Simulation summary

We ran rev-vdW-DF2//r2SCAN+rVV10 on the etch step Cl(g) → Cl (on its neighbour Si), with the surface's Si-Si parted (the first reaction of Cl• near the C-Si back bond of (*Si)2CCl2; once the site has reacted with 1 Cl2; C in place of the reacting Si atom) on Cl-terminated Si(100)-(2×1), one Cl per dimer atom (1.18 nm² supercell) (remark: not checked against measurements; includes the strain of a crowded layer; the path was followed in a higher electronic state; without the halogen atom's spin-orbit coupling) and found that its ΔE from the separated reactants to the product is -1.59 eV.